DFT results

Li₄CdN₂ in C2/m / DFT-HSE06 / calculated direct band gap: 2.425 eV / orientationally averaged effective hole mass (harmonic average): 1.098 mₑ / median optical excitation energy: 4.891 eV